First-principles data

We ran r2SCAN on KHfF₅ (Cmcm) (remark: without LO-TO splitting) and found that its highest Γ-point phonon frequency is 597 cm⁻¹.
When Na3NbO4 (C2/m) is calculated with r2SCAN (remark: without LO-TO splitting), the highest Γ-point phonon frequency is 774 cm⁻¹.
We ran r2SCAN on ordered LiSn₀.₅Ge₀.₅O₂ (C2) (remark: without LO-TO splitting) and found that its highest Γ-point phonon frequency is 753 cm⁻¹.
When WOI₃ (Immm) is calculated with r²SCAN+rVV10 (remark: without LO-TO splitting), the highest Γ-point phonon frequency is 512 cm⁻¹.
We ran r²SCAN+rVV10 on HgHfS₃ (C2/m) (remark: without LO-TO splitting) and found that its highest Γ-point phonon frequency is 411 cm⁻¹.
We ran r²SCAN+rVV10 on ZnBr3Cl (C2/c) (remark: without LO-TO splitting) and found that its highest Γ-point phonon frequency is 313 cm⁻¹.
When AlVO₂F₄ (Pc) is calculated with r²SCAN+rVV10 (remark: without LO-TO splitting), the highest Γ-point phonon frequency is 1009 cm⁻¹.
We ran r2SCAN on KBa2Nb3O10 (Cmcm) (remark: without LO-TO splitting) and found that its highest Γ-point phonon frequency is 951 cm⁻¹.
When Tl₂MgF₄ (I4/mmm) is calculated with r2SCAN (remark: without LO-TO splitting), the highest Γ-point phonon frequency is 462 cm⁻¹.
When Ca₃AsN (Imma) is calculated with r²SCAN+rVV10 (remark: without LO-TO splitting), the highest Γ-point phonon frequency is 472 cm⁻¹.
We ran r2SCAN on PbMgSe₂ (R3̄m) (remark: without LO-TO splitting) and found that its highest Γ-point phonon frequency is 222 cm⁻¹.
We ran r2SCAN on Rb₂W₄O₁₃ (Cmm2) (remark: without LO-TO splitting) and found that its highest Γ-point phonon frequency is 988 cm⁻¹.
We ran PBEsol on ordered K₀.₇Na₀.₃Cl (Cmmm) (remark: without LO-TO splitting) and found that its highest Γ-point phonon frequency is 200 cm⁻¹.
Experiment gives TiS3 (P21/m) a highest zone-centre phonon of 562 cm⁻¹ (298 K, Ag mode, Raman). We ran r2SCAN on TiS₃ (P2₁/m) (remark: without LO-TO splitting) and found that its highest Γ-point phonon frequency is 573 cm⁻¹.
We ran r2SCAN on MgAl₂Se₄ (R3̄m) (remark: without LO-TO splitting) and found that its highest Γ-point phonon frequency is 477 cm⁻¹.
We ran r²SCAN+rVV10 on Pb3Te2I2 (R-3m) (remark: without LO-TO splitting) and found that its highest Γ-point phonon frequency is 124 cm⁻¹.